First-principles data

1. a 2-atom Mo cluster on θ-TaN(0001), with a full layer of NH in the places of the next N, unreacted with the surface: RPBE (remark: the same calculation in r2SCAN+rVV10 missed its lab check; rests on an intact structure that is metastable against reacting with the surface; an idealized termination) energy of the heaped or upright form less the flat-lying form -0.55 eV
2. an antiparallel bilayer of PtS2 in AbC AcB stacking, sites lettered from the bottom, anions in capitals, in an applied vertical field D/ε0, positive upward, atoms held fixed, steps are vacuum above minus below, without the applied field's own drop: rev-vdW-DF2 (remark: not checked against measurements) electrostatic potential step Δφ at -2 V/nm -1749.3 mV, electrostatic potential step Δφ at -1 V/nm -821.7 mV, electrostatic potential step Δφ at -0.4 V/nm -265.5 mV, electrostatic potential step Δφ at 0 V/nm 105.2 mV, electrostatic potential step Δφ at 0.4 V/nm 476.0 mV, electrostatic potential step Δφ at 1 V/nm 1032.0 mV
3. GeF(OH)⁻ + F dissociation channel of electron attachment to an isolated GeF₂(OH) molecule: r²SCAN-D4//ωB97X-D3(BJ) (remark: not checked against measurements) thermodynamic energy threshold E_thr at 0 K 2.64 eV
4. amorphous In2O3, O atom (bonded to 4 In at 2.09 to 2.29 Å), defect-free, quenched sample 4: LAK on r²SCAN geometries (remark: such values missed their lab check; a learned potential made the glass) NQCC C_Q for ¹⁷O 1.47 MHz
5. anatase O₂Ti, H–N complex (Hᵢ–N_O), charge +1, spin 1/2, about Cs symmetry, nucleus: Ti with 5 O at 1.87 to 1.99 Å and 1 N at 2.07 Å, 2.07 Å from the atom with the most spin, mean of 2 alike: DFT-HSE06 (remark: this charge is never the stable one) p-projected spin magnetization within the atom's PAW sphere -0.003 electrons, atomic d spin population ρd (PAW sphere) -0.025 electrons
6. W(OH)₂ + O channel of gas-phase WO(OH)₂ dissociation: B2GP-PLYP-D3(BJ)//ωB97X-D3(BJ) (remark: not checked against measurements; a ground state's spin is unsure) BDE at 0 K 7.71 eV
7. monoclinic HfO₂, N–C complex (N_O–C_O), charge +3, on the O site with 3 Hf at 2.04 to 2.14 Å, atom: C with 1 N at 1.18 Å and 2 Hf at 2.41 to 2.47 Å, part of the defect: HSE06 ΔSCF on r²SCAN geometries (remark: such values missed their lab check) ΔEB(C 1s) relative to C_i (q = +4) -4.58 eV
8. beta-N₄Si₃ (P6₃/m), N-site vacancy, N site with Si coordination number 3 and average bond distance 1.74 Å, supercell moment 1 μB for charge 0, 0 μB for charge -1, metastable atomic arrangement for charge 0: DD-r²SCAN + one-dimensional multiphonon theory with HSE06 coupling (remark: other routes probably dominate; such values missed their lab check badly, and real capture can be far faster) σp (direct multiphonon, 300 K, q = -1) 4e-24 cm²
9. Ru vacancy in amorphous Ru₄₆W₂₈N₂₆, site-averaged: PBEsol on r²SCAN geometries (remark: not checked against measurements; a learned potential made the glass; only 2 sites gave a value; sites were chosen for an easy hop of the host's atom) Ru vacancy formation energy, bulk ruthenium reference 1.19 eV
10. methylated amorphous SiO2 (a model of SiOCH), with 2.8 Si-CH3 and 1.4 OH per nm², reaction O-H* + Ru(EtCp)(NC4H4) → O-Ru(EtCp)* + pyrrole (Ru(EtCp)(NC4H4) = (ethylcyclopentadienyl)(pyrrolyl)ruthenium), 1.45 nm² cell: HSE06-D3(BJ)//r²SCAN+rVV10 (remark: not checked against measurements; one patch of a glass that a learned potential made; the slab may have a lower form) energy of the adsorbed products relative to the separated reactants -0.19 eV, reaction energy between isolated reactants and isolated products 1.01 eV, desorption energy E_des of the gas-phase product 1.19 eV
11. Si(100)-(2×1), with one H on each dimer atom, etch step (*Si)2(*SiH)Si(OH) + H2O(g) → (*Si)2Si(OH)2 + *SiH2 (H2O breaking the Si-Si dimer bond), 1.18 nm² cell: rev-vdW-DF2//r²SCAN+rVV10 (remark: not checked against measurements) energy of adsorption before the reaction step (negative if bound) -0.41 eV, reaction energy from the separated reactants to the product -0.99 eV
12. La₂O₃(0001) (hexagonal phase, clean surface), surface O atom (bonded to 4 La; 1.0 Å below the adsorbate-free surface's top heavy atom) beside the adsorbed product of the step Hf(NMe2)4 → Hf(NMe2)3* + NMe2*, surface concentration Γ = 0.83 nm⁻²: r²SCAN ΔSCF on r²SCAN+rVV10 geometries (remark: its lab check passed, but had no case like this; the substrate's O line converged slowly; the product may have lower forms; a little less sure, as it converged slowly) ΔEB(O 1s) relative to the substrate line -0.16 eV, final-state relaxation term in BE(O 1s) − BE(substrate O 1s) 0.11 eV
13. the aqueous reaction CH3C(O)OOH + SiH2F2 → CH3COOH + SiHF2(OH), undissociated molecules at 1 mol/L in pure water, no explicit solvent: ωB97M-V/SMD//B3LYP-D4 (remark: checked against only a few measurements) G(products) − G(reactants) at 25 °C -457.2 kJ/mol, ΔE_elec of reaction -464.9 kJ/mol
14. amorphous-phase InGaZnO₄, O atom (bonded to 2 In and 2 Zn; 2.82 Å from the defect) at an O vacancy holding one H (charge +1; as H on metal; the missing O was bonded to 3 In and 1 Ga; nearest metals In at 2.1 Å, In at 2.2 Å, Ga at 2.3 Å, In at 2.3 Å and Ga at 3.3 Å): DFT-r2SCAN (remark: such values missed their lab check; a learned potential made the glass) NQCC C_Q for ¹⁷O 2.72 MHz, ηQ 0.43
15. sapphire (Al₂O₃), C–C complex (C_Al–C_Al), charge +2, atom: C with 3 O at 1.27 to 1.32 Å, part of the defect: r²SCAN ΔSCF (remark: such values missed their lab check; less sure, as charge may have moved towards the hole) C 1s XPS chemical shift vs. C on the Al site (q = +1) 0.10 eV, final-state screening term in ΔEB(C 1s) relative to C_Al(q = +1) 0.16 eV
16. an isolated pair of neutral Fe and Ge atoms, lowest electronic state found, positive if the Ge end is positive: scalar-relativistic r²SCAN electric dipole moment at an internuclear distance of 1.2 Å 0.99 D, electric dipole moment at an internuclear distance of 1.3 Å 0.43 D, electric dipole moment at an internuclear distance of 1.4 Å -0.19 D, electric dipole moment at an internuclear distance of 1.5 Å -0.77 D, electric dipole moment at an internuclear distance of 1.6 Å -1.22 D, electric dipole moment at an internuclear distance of 1.8 Å -1.28 D
17. 3C-SiC (F-43m), interstitial N, 3C polytype, charge 0, spin 1/2, about C2v symmetry, nucleus: N with 1 C at 1.38 Å and 2 Si at 1.70 Å, part of the defect, 1.38 Å from the atom with the most spin: r²SCAN on HSE06 geometries (remark: in a test radical the isotropic part was over 25% off the all-electron value) isotropic hyperfine parameter A_iso of ¹⁴N 2.35 MHz, ¹⁴N dipolar HFCC A_dip (A∥ = A_iso + 2A_dip) 4.19 MHz
18. F₂/Ge(100)-p(2×2), clean surface with buckled dimers, coverage 0.78 per nm², reacted: split into 2 × F (on Ge), 1 F-F bond opened: ωB97M-V//r²SCAN+rVV10 (remark: the same calculation in r2SCAN+rVV10 missed its lab check) adsorption energy with surface reaction, referenced to the gas-phase molecule (exothermic negative) -7.72 eV
19. Hf₀.₅Zr₀.₅O₂ (polar orthorhombic Pca2₁) doped with Sc on 6.25% of the cation sublattice and charge-balanced by vacancies on 1.56% of O sites, film orientation (111), biaxial strain +1%, one Hf₁₅Zr₁₅Sc₂O₆₃ SQS, switching path: uniform, polar ↔ spacer layer swap: DFT (LDA) (remark: the same calculation in r2SCAN+rVV10 missed its lab check; real films switch at far lower fields) Ec,int from the path's maximum slope, forward direction 9.9 MV/cm, theoretical intrinsic coercivity from the steepest slope of the polarization-reversal path, backward 9.7 MV/cm
20. the reaction MoO2Br2* → MoO2Br* + Br* on Mo(110) precovered with 23.2 B per nm², 1.12 nm² cell: rev-vdW-DF2 molybdenum-bromine distance in the activated complex (bond being broken) 2.50 Å, absolute value of the transition-state imaginary frequency, frozen slab 46 cm⁻¹, net QTAIM charge on the adsorbate in the transition state 0.06 e, change in forward activation energy on including zero-point energy -0.01 eV
21. gas-phase reaction ZrBr4 + H2S → ZrBr3(SH) + HBr: transition-state theory on PBE0-D3(BJ) (remark: not checked against measurements; the saddle lies below the separated products; the barrier from the reactants' complex may be much higher) log10 of the pseudo-first-order rate coefficient (s⁻¹) at 200 °C under 100 Pa of the co-reactant -2.7, log10 of the pseudo-first-order rate coefficient (s⁻¹) at 300 °C under 100 Pa of the co-reactant -1.6, log10 of the pseudo-first-order rate coefficient (s⁻¹) at 400 °C under 100 Pa of the co-reactant -0.8
22. gaseous MgClI, name: chloroiodomagnesium: PBE0-D3(BJ)//ωB97X-D3(BJ) first vertical ionization energy 9.87 eV
23. Al₂CTa₃ (P4₁32), geometry optimized at the r²SCAN level: LAK + Boltzmann transport with a constant mean free path (remark: the same calculation in r2SCAN missed its lab check) apparent carrier conc. n_Hall at 295 K (from magnitude of avg. RH) 0.461 ×10²² cm⁻³, μH/λ at 295 K (mean free path λ in nm) 4.08 cm2/V·s
24. adsorbate-free Ru(0001), O atom (bonded to C; one of 3 alike) of intact adsorbed W(CO)6, surface concentration Γ = 0.99 nm⁻²: PBEsol ΔSCF on r²SCAN+rVV10 geometries (remark: its lab check passed, but had no case like this; at best metastable, as a reacted form is lower; a charge-transfer final state, so the main line may lie higher) Fermi-referenced O 1s XPS binding energy calibrated to a single measured peak 532.31 eV
25. HCOO adsorbed on the Cu(111) surface: optB88-vdW//rev-vdW-DF2 (remark: the same calculation in rev-vdW-DF2 missed its lab check) formation energy referenced to gas-phase H₂O, CH₄ and H₂ 1.22 eV
26. amorphous In-Ga-Zn-O (In:Ga:Zn = 5:1:3), O atom (neighbours Ga at 1.86 Å (which has 5 O), Zn at 2.01 Å (4 O), In at 2.19 Å (6 O), In at 2.52 Å (6 O); 2.33 Å from the defect) at interstitial H (charge 0; as H on metal; nearest metals Zn at 1.8 Å, In at 2.0 Å, In at 2.7 Å, Zn at 2.9 Å and Zn at 3.6 Å): LAK on r²SCAN geometries (remark: a learned potential made the glass; the structure isn't a minimum in HSE06; this form is never the stable one in HSE06) A_iso(¹⁷O) -33.5 MHz, smallest-magnitude principal value of the ¹⁷O hyperfine tensor -17.2 MHz, principal value of A(¹⁷O) with the second-largest magnitude -17.4 MHz, largest-magnitude principal value of the ¹⁷O hyperfine tensor -65.7 MHz
27. gaseous HfCl(OH)⁺, doublet, cation of: chloro(hydroxo)hafnium: ωB97X-D3(BJ) harmonic frequency 1 of 6 (lowest to highest) 135 cm⁻¹, harmonic frequency 2 of 6 (lowest to highest) 445 cm⁻¹, harmonic frequency 3 of 6 (lowest to highest) 467 cm⁻¹, harmonic frequency 4 of 6 (lowest to highest) 472 cm⁻¹, harmonic frequency 5 of 6 (lowest to highest) 811 cm⁻¹, harmonic frequency 6 of 6 (lowest to highest) 3887 cm⁻¹
28. Σ59 (553)[1-10] symmetric tilt grain boundary in CsCl-type NiAl: DFT-PBEsol (remark: not checked against measurements) GB energy 1.016 J/m2
29. Ruddlesden-Popper Sr₂TiO₄ supercell (4 f.u.) in which Hf replaces 1 of the Ti atoms, stress-free, space group P4/m, the ideal Ruddlesden-Popper cell's axes a ≤ b, single domain at 0 K and fixed strain: DFT-PBEsol (remark: the same calculation in r2SCAN+rVV10 missed its lab check) orientationally averaged static dielectric constant 88.2, static relative permittivity along the a axis 123, static permittivity in the b direction 123, static εr along c 19.3
30. hafnon (HfO₄Si), Zn substituting for Si: DFT-r2SCAN d_min(Zn–O), q = -1 1.82 Å, Zn off-site displacement, q = -1 0.01 Å, d_min(Zn–O), q = -2 1.86 Å, Zn off-site displacement, q = -2 0.01 Å
31. interstitial oxygen in amorphous Ga₂O₃, charge -2, as an oxide ion, with O bonded to Ga at 1.91 Å, Ga at 1.93 Å, Ga at 1.96 Å: DFT-r2SCAN (remark: a learned potential made the glass) highest harmonic frequency from a partial Hessian of the defect atoms only 602 cm⁻¹, Bader effective charge of that O -1.31 e
32. substitutional Cl at a site 1.8 Å below the Ir(100) surface: rev-vdW-DF2 (remark: the real surface reconstructs, unlike this one; metastable, as the impurity lies over 1 eV lower away from the site) h_Cl above the clean-surface top atomic plane -2.18 Å, distance of Cl from the ideal lattice position 0.60 Å, nearest-neighbor Cl–Ir distance 2.34 Å, partial charge on Cl from Bader analysis -0.24 e, maximal displacement magnitude among host atoms 0.13 Å